Calculated properties

Within DFT (PBE), a two-dimensional crystal of ScBi₂SbSe₂Te₄ is found to have a lattice constant a of 4.238 Å, a lattice constant b of 7.421 Å, a mean distance to the nearest neighbour of 2.911 Å and a height between the outermost atoms of 7.277 Å.
Within DFT (PBE), trigonal Cd₂SSe in P3m1, trigonal (-1.5% axial strain in the [0001] direction) (remark: without LO-TO splitting) is found to have a highest zone-center phonon of 251 cm-1.
Within rVV10, monoclinic CoRhRu₂ in P2/m, monoclinic (sheared by +1.12% between the [100] and [010] axes) is found to have a calculated band gap of 0.00 eV.
Within PBE0@PBE, rhombohedral BiLi₇O₆ in R3, rhombohedral (lattice fixed to that of Li₇NbO₆) is found to have a calculated smallest direct gap of 4.961 eV.
Within RPBE, a two-dimensional crystal of PtSnS₂Se₂ (biaxial in-plane strain ε = +2.4%) (remark: doubtful) is found to have an electron affinity of 4.83 eV.
Within MS2, hexagonal VHfN₂ in P6̄m2, hexagonal is found to have a density of states within about 0.2 eV of the Fermi level of 0.440 states/eV per atom.
hexagonal SiGe in P6̄m2, hexagonal was studied in r2SCAN meta-GGA, where its volume equals 21.5 Å³/atom.
Within DFT (PBEsol), hexagonal Ga₂Mn₃Lu₃Si in P6̄, hexagonal is found to have a magnetic moment of 0.84 μB/atom.